Computed values

formula, symmetry, functional, formation energy [eV per atom]
Ca2MgCu4, "I4/mcm, No. 140", DFT-r2SCAN, -0.05
Sr2Pd3P3, "Immm, No. 71", DFT-r2SCAN, -1.01